First-principles data

Within r2SCAN+U, a neutral nickel vacancy in ilmenite-type NiMnO3 (in the nickel-rich limit) is found to have a formation enthalpy of 5.07 eV.

Within r2SCAN+U, a neutral oxygen vacancy in Mn2TiO4 (manganese orthotitanate) in #95 (in the oxygen-rich limit) is found to have a formation enthalpy of 5.60 eV.

Within r²SCAN, a neutral O vacancy in BaPbTi2O6 in Amm2 (O-rich) is found to have a formation enthalpy of 5.30 eV.

Within r²SCAN, a neutral indium vacancy in La2InTe (lanthanum indium telluride) in #63 (in the indium-rich limit) is found to have a formation enthalpy of 2.36 eV.

Within r²SCAN, a neutral arsenic vacancy in rock-salt yttrium arsenide (in the arsenic-rich limit) is found to have a formation enthalpy of 3.64 eV.

A neutral oxygen vacancy in Ba3Ru2O9 (barium ruthenium oxide) in #166 (in the oxygen-rich limit) was studied in r²SCAN, where its formation enthalpy equals 1.02 eV.

Within r²SCAN, a neutral oxygen vacancy in Hg2NiTeO6 in #148 (in the oxygen-rich limit) is found to have a formation enthalpy of 2.45 eV.

A neutral gallium vacancy in Zr-Au-Ga compound ZrAuGa2 in #123 (in the gallium-rich limit) was studied in r²SCAN, where its formation enthalpy equals 1.49 eV.